Computed values

Task: estimate the DFT (LDA) result for the (10-10) surface of NiAs-type AlP (space group P63/mmc) (18.6 Å film) (remark: doubtful: it includes the strain energy of another functional's geometry).
Answer: γ_surf 1.4 J/m2

Task: estimate the GAM result for a Ti₄TaN₄(100) slab (space group I4/m, #87) (10.0 Å thin film).
Answer: density of states within about 0.2 eV of the Fermi energy 0.550 states/eV per atom

Q: What does HISS give for HfTiVSe₆ (space group Cm, #8)?
A: The net magnetic moment μ is 0.2 μ_B/atom.

Q: What does DFT (LDA) give for a HfCoSi(100) slab (space group P4/nmm, #129) (7.4 Å thin film)?
A: The density of states within about 0.2 eV of the Fermi energy is 0.724 states/eV per atom.